DFT results

PBE0-D3(BJ) gives the gas-phase reaction Sn(SiMe3)4 → Sn(SiMe3)3 + SiMe3 a Sn-Si internuclear distance to the outgoing ligand in the undissociated reactant of 2.567 angstrom, a total bond order to the leaving ligand (Wiberg-Mayer analysis) of 0.92, a relaxed force constant of the dissociating bond of 132 N/m, a Bader charge of the leaving ligand in the reactant of 0.00 e and a vertical bond dissociation energy, electronic energy only of 284 kJ mol⁻¹.